ZrTiCl4Br4 (P-1), 2 + 2 superlattice | r2SCAN+D3(BJ) | formation energy: -1.8 eV/atom
SnHfS4 (C2/m, No. 12) | rev-vdW-DF2 | formation energy: -1.1 eV/atom